DFT results

With scalar-relativistic ωB97M-V, we obtain for an isolated pair of neutral Si and La atoms (lowest electronic state found, classical scattering by the repulsive part of the potential, by centre-of-mass energy) (remark: not checked against measurements) a momentum-transfer cross section (at 100 eV) of 4.55 Å², a momentum-transfer cross section (at 300 eV) of 2.61 Å², a momentum-transfer cross section (at 1000 eV) of 1.28 Å² and a momentum-transfer cross section (at 3000 eV) of 0.608 Å².
Calculations on an isolated pair of neutral Li and Au atoms (lowest electronic state found, classical scattering by the repulsive part of the potential, by centre-of-mass energy) with scalar-relativistic PBE0 (remark: not checked against measurements) yield a momentum-transfer cross section (at 100 eV) of 2.21 Å², a momentum-transfer cross section (at 300 eV) of 1.19 Å², a momentum-transfer cross section (at 1000 eV) of 0.543 Å² and a momentum-transfer cross section (at 3000 eV) of 0.230 Å².
With scalar-relativistic r2SCAN, we obtain for an isolated neutral B–Sc atom pair (lowest-energy state found, classical scattering from the repulsive branch, as a function of c.m. collision energy) (remark: not checked against measurements) a momentum-transfer cross section (at 100 eV) of 1.88 Å², a momentum-transfer cross section (at 300 eV) of 1.02 Å², a momentum-transfer cross section (at 1000 eV) of 0.414 Å² and a momentum-transfer cross section (at 3000 eV) of 0.159 Å².
With scalar-relativistic CCSD(T), we obtain for an isolated neutral Ne–Rh atom pair (lowest-energy state found, classical scattering from the repulsive branch, as a function of c.m. collision energy) (remark: not checked against measurements; less sure, as one determinant describes the pair poorly) a momentum-transfer cross section (at 100 eV) of 3.15 Å², a momentum-transfer cross section (at 300 eV) of 1.84 Å², a momentum-transfer cross section (at 1000 eV) of 0.925 Å² and a momentum-transfer cross section (at 3000 eV) of 0.436 Å².